When the etch reaction YF3(s) + HNMe2(g) → YF2(NMe2)(g) + HF(g) of crystalline YF3 [Pnma] is calculated with HSE06-D3(BJ)//r2SCAN+rVV10 (remark: only r2SCAN+rVV10 has a lab check's verdict), the overall ΔE per removed atom is 5.82 eV.
When gaseous OsCp (name: (cyclopentadienyl)osmium) is calculated with ωB97M-V//ωB97X-D3(BJ) (remark: a structure keeps a stray imaginary mode; a ground state's spin is unsure), the E(anion, optimized) − E(anion, neutral geometry) is -0.08 eV.
When the reaction O-H* + Ru(EtCp)(NC4H4) → O-Ru(NC4H4)* + EtCpH (Ru(EtCp)(NC4H4) = (ethylcyclopentadienyl)(pyrrolyl)ruthenium) on TiN(111), with a full layer of O in the places of the next N, and H on one O in three (0.93 nm² cell, gas at 10 Pa) is calculated with transition-state theory on rev-vdW-DF2//r2SCAN+rVV10 (remark: this method missed its lab check on sticking probabilities; the path was followed in a higher electronic state; with estimated vibrations), the log₁₀ of the net reaction rate per surface site (s⁻¹) at 150 °C, side reactions ignored is -15.9, the log₁₀ of the net reaction rate per surface site (s⁻¹) at 250 °C, side reactions ignored is -13.1, the log₁₀ of the net reaction rate per surface site (s⁻¹) at 350 °C, side reactions ignored is -11.1 and the log₁₀ of the net reaction rate per surface site (s⁻¹) at 450 °C, side reactions ignored is -9.7.
We ran optB88-vdW//r2SCAN+rVV10 on the reaction N-H* + SiH3Cl → N-SiH3* + HCl on amorphous Si3N4 with surface densities of 4.3 NH2 and 4.3 NH per nm² (1.16 nm² cell) (remark: not checked against measurements; its edge-sharing tetrahedra may be unusually reactive; one patch of a glass that a learned potential made; the adsorbed by-product has given its proton to another atom; the slab has a lower form) and found that its adsorbed-product state energy with respect to the isolated reactants is -0.94 eV and its energy of desorption of the volatile product is 1.07 eV.
When wurtzite Al0.67Sc0.33N doped with 16.7% Y on the cation sites ((0001) film at -1% biaxial strain, one quasi-random Al24Sc16Y8N48 cell, single domain) is calculated with r2SCAN+rVV10 (remark: not checked against measurements), the 33 component of the piezoelectric stress tensor e is 2.62 C/m2, the 31 component of the piezoelectric stress tensor e is -0.83 C/m2, the 15 component of the piezoelectric stress tensor e is -0.32 C/m2 and the e31,eff of a substrate-clamped thin film is -2.73 C/m2.
We ran r2SCAN ΔSCF on r2SCAN+rVV10 geometries on a Cl atom (bonded to Si; one of 2 alike) of intact adsorbed SiHCl3 on bare a-InGaZnO4 surface (coverage 0.86 per nm²) (remark: not checked against measurements; one small patch, and a learned potential made the glass; partly dissociated, with a bond stretched by over 18%; at best metastable, as a reacted form is lower) and found that its Cl 2p3/2 CLS vs. Si-bonded Cl in gas-phase SiHCl3 is -0.82 eV, its initial-state contribution to the Cl 2p3/2 core-level shift relative to Cl bonded to Si in gas-phase SiHCl3 is 0.40 eV and its Cl 2p3/2 final-state shift (screening part only) vs. Si-bonded Cl in SiHCl3(g) is -1.22 eV.
We ran r²SCAN on MgIn3 [Pm-3m] (remark: not checked against measurements) and found that its (ħω_p)² is 76.2 eV².
We ran r2SCAN ΔSCF on r2SCAN+rVV10 geometries on an N atom (in C16H41N4Nb; bonded to H, 2 C and Nb; donating an H bond to O; N-C 1.49 Å, N-Nb 2.38 Å) of reacted Nb(NtBu)(NEt2)3 (turned into C16H41N4Nb (with H2 from the slab, on O)) on (101) face of alpha-cristobalite SiO2 carrying 4.9 hydroxyls per square nanometre as single silanols (coverage 0.61 per nm²) (remark: not checked against measurements; other products may be lower) and found that its core-level N 1s binding-energy shift (relative to N bonded to 2 C and Nb in gaseous Nb(NtBu)(NEt2)3) is 2.70 eV, its initial-state part of the N 1s shift (relative to N bonded to 2 C and Nb in gaseous Nb(NtBu)(NEt2)3) is 2.64 eV and its final-state (screening) part of the N 1s shift (relative to N bonded to 2 C and Nb in gaseous Nb(NtBu)(NEt2)3) is 0.06 eV.
When the reaction GeCl4(g) → GeCl3* + Cl* (dissociative adsorption) at two bonded surface atoms (bare Si and bare Si) on otherwise H-terminated Si(110) (1.25 nm² cell) is calculated with transition-state theory on rev-vdW-DF2//r2SCAN+rVV10 (remark: r2SCAN+rVV10 missed its lab check on barriers), the common logarithm of the barrier-crossing frequency per free site, in s⁻¹, from the gas at 1 Torr and 400 °C is 3.4, the common logarithm of the barrier-crossing frequency per free site, in s⁻¹, from the gas at 1 Torr and 600 °C is 3.0, the common logarithm of the barrier-crossing frequency per free site, in s⁻¹, from the gas at 1 Torr and 800 °C is 2.8, the common logarithm of the barrier-crossing frequency per free site, in s⁻¹, from the gas at 1 Torr and 1000 °C is 2.8, the log10 of the rate constant in s⁻¹ from the adsorbed state at 400 °C is 11.9 and the log10 of the rate constant in s⁻¹ from the adsorbed state at 600 °C is 11.9.
When the reaction Mo(HN(CH3)2)(N(CH3)2)3(NH)* → Mo(N(CH3)2)3(NH)* + HN(CH3)2* on Mo/N-terminated β-Mo2N(001) is calculated with RPBE//rev-vdW-DF2 (remark: the barrier may be too low, as DFT didn't follow the whole path; a much lower path may exist; the saddle is mainly another motion than the bond's breaking), the Ea from the adsorbed reactant is 1.07 eV.
When a Zn atom (with a share of the trapped electrons; neighbours O at 1.98, 2.04 and 2.07 Å; nearest metal Zn at 2.60 Å; 1.79 Å from the defect) at an O vacancy (charge 0; the missing O was bonded to 1 In and 3 Zn; nearest metals Zn at 1.8 Å, Zn at 1.8 Å, Zn at 1.8 Å, In at 2.2 Å and Zn at 3.1 Å) in a-In-Zn-O (cation ratio In:Zn = 1:3) is calculated with HSE06 on r2SCAN geometries (remark: such values missed their lab check; a learned potential made the glass; includes a lasting rearrangement of the glass; the sign means little, as η is near 1), the nuclear quadrupole coupling constant C_Q of ⁶⁷Zn is -12.0 MHz and the EFG tensor asymmetry is 0.83.
We ran r²SCAN on Cl substituting for Ir at the Σ3 (112)[1-10] symmetric tilt grain boundary in IrAl with the CsCl structure (substituting on the most open Ir site, one solute atom per 0.88 nm²) (remark: not checked against measurements) and found that its segregation energy E_seg (zero: solute substituting in bulk IrAl, negative: bound) is -0.22 eV.